Computed values

Within PBE, Sm2FeB4 in Ibam (remark: 4f levels left out) is found to have a theoretical gap between filled and empty bands at the mesh's k-points, which can be wider than the band gap (0 if under 0.1 eV) of 0.00 eV.